- YPd2O4 (I41/a): DFT (r2SCAN) modulus of rigidity 66 GPa, E-modulus 177 GPa
- rock-salt lead telluride: r2SCAN+rVV10 modulus of rigidity 27.5 GPa, E-modulus 68.6 GPa; vs measured: shear modulus = 22 GPa (cubic, 293 K, polycrystal average from single-crystal data), Young's modulus = 54.1 GPa (300 K, from measured sound speeds, ultrasonic pulse-echo)
- InGaTeS2 (Cmc2_1): r2SCAN+rVV10 modulus of rigidity 19 GPa, E-modulus 49 GPa
- GaTeCl (Pnnm): r2SCAN+rVV10 modulus of rigidity 15 GPa, E-modulus 38 GPa
- BaTe3 (P-421m): r2SCAN+rVV10 modulus of rigidity 20 GPa, E-modulus 49 GPa
- CaY2Te4 (P2/m): r2SCAN+rVV10 modulus of rigidity 25 GPa, E-modulus 60 GPa
- Hf3ZnO (Pm-3m): DFT (r2SCAN) modulus of rigidity 19 GPa, E-modulus 55 GPa
- Co2Al5 (P63/mmc): DFT (PBEsol) modulus of rigidity 90 GPa, E-modulus 222 GPa